Computed values

Ta2Al3 (space group C2/m) by DFT-r2SCAN -> resistivity times mean free path along worst axis 24.6 ×10⁻¹⁶ Ω m²
Ca6AgAu2 (space group Immm) by DFT-r2SCAN -> resistivity times mean free path along worst axis 32.7 ×10⁻¹⁶ Ω m²
Y4RhIn3 (space group P4/mmm) by DFT-r2SCAN -> resistivity times mean free path along worst axis 51.4 ×10⁻¹⁶ Ω m²
dhcp Y (space group P63/mmc) by DFT-r2SCAN -> resistivity times mean free path along worst axis 33.1 ×10⁻¹⁶ Ω m²
AgMgSn2Te4 (space group P2/m) by r2SCAN+rVV10 -> resistivity times mean free path along worst axis 46.6 ×10⁻¹⁶ Ω m²
ZrCoZn3 (space group P21/m) by DFT-r2SCAN -> resistivity times mean free path along worst axis 28.6 ×10⁻¹⁶ Ω m²
NaAgInCl6 (space group P312) by r2SCAN+rVV10 -> resistivity times mean free path along worst axis 82.0 ×10⁻¹⁶ Ω m², spin polarisation of current -100 %
Fe6Zn2Ga (space group C2/m) by DFT-r2SCAN -> resistivity times mean free path along worst axis 13.5 ×10⁻¹⁶ Ω m², spin polarisation of current 73 %
ZrRh3In2 (space group Cmmm) by DFT-r2SCAN -> resistivity times mean free path along worst axis 75.9 ×10⁻¹⁶ Ω m²
TbPdGa2 (space group Cmcm) by DFT-r2SCAN -> resistivity times mean free path along worst axis 16.9 ×10⁻¹⁶ Ω m²
TiV4Al (space group Cmmm) by DFT-r2SCAN -> resistivity times mean free path along worst axis 37.3 ×10⁻¹⁶ Ω m²
Ir2Zn3Sn2 (space group P6_3/mmc) by DFT-r2SCAN -> resistivity times mean free path along worst axis 21.5 ×10⁻¹⁶ Ω m²
ZrRh4Zn2In (space group P4/mmm) by DFT-r2SCAN -> resistivity times mean free path along worst axis 26.9 ×10⁻¹⁶ Ω m²
ErWC2 (space group Pnma) by DFT-r2SCAN -> resistivity times mean free path along worst axis 31.5 ×10⁻¹⁶ Ω m²
La3Au4Si2 (space group C2/m) by DFT-r2SCAN -> resistivity times mean free path along worst axis 50.2 ×10⁻¹⁶ Ω m²
Sr2AgIn3Al4 (space group P-4m2) by DFT-r2SCAN -> resistivity times mean free path along worst axis 103 ×10⁻¹⁶ Ω m²
Mn2AuN (space group P6_3/mmc) by DFT-r2SCAN -> resistivity times mean free path along worst axis 36.8 ×10⁻¹⁶ Ω m²
ScZr4 (space group I4/m) by DFT-r2SCAN -> resistivity times mean free path along worst axis 10.0 ×10⁻¹⁶ Ω m²
Fe14RuIr (space group Cmmm) by DFT-r2SCAN -> resistivity times mean free path along worst axis 12.3 ×10⁻¹⁶ Ω m², spin polarisation of current 30 %
Ba2MgAg6Al (space group R-3m) by DFT-r2SCAN -> resistivity times mean free path along worst axis 30.5 ×10⁻¹⁶ Ω m²
Nb12WSn3 (space group Pmmm) by DFT-r2SCAN -> resistivity times mean free path along worst axis 18.9 ×10⁻¹⁶ Ω m²
Pt6InSn (space group P4/mmm) by DFT-r2SCAN -> resistivity times mean free path along worst axis 19.9 ×10⁻¹⁶ Ω m²
Ti4Cu2Ga5 (space group P2/m) by DFT-r2SCAN -> resistivity times mean free path along worst axis 36.4 ×10⁻¹⁶ Ω m²
YMnAl11 (space group C2/m) by DFT-r2SCAN -> resistivity times mean free path along worst axis 24.6 ×10⁻¹⁶ Ω m²
K3Mn2O8 (space group C2/m) by r2SCAN+U -> resistivity times mean free path along worst axis 318 ×10⁻¹⁶ Ω m², spin polarisation of current 100 %
TaNi2Te2S (space group P2_1/m) by r2SCAN+rVV10 -> resistivity times mean free path along worst axis 68.7 ×10⁻¹⁶ Ω m²
Ta3CoRu2 (space group Cmmm) by DFT-r2SCAN -> resistivity times mean free path along worst axis 23.6 ×10⁻¹⁶ Ω m²
Ru2ZnAl3 (space group P4/mmm) by DFT-r2SCAN -> resistivity times mean free path along worst axis 22.4 ×10⁻¹⁶ Ω m²
BaSr2Ir (space group Cm) by r2SCAN+rVV10 -> resistivity times mean free path along worst axis 48.5 ×10⁻¹⁶ Ω m²
LuSn2 (space group Cmcm) by DFT-r2SCAN -> resistivity times mean free path along worst axis 19.0 ×10⁻¹⁶ Ω m²
Hf5VFe4 (space group P4/mmm) by DFT-r2SCAN -> resistivity times mean free path along worst axis 75.6 ×10⁻¹⁶ Ω m², spin polarisation of current 5 %
Ag7PdF12 (space group R-3) by DFT-r2SCAN -> resistivity times mean free path along worst axis 109 ×10⁻¹⁶ Ω m², spin polarisation of current -93 %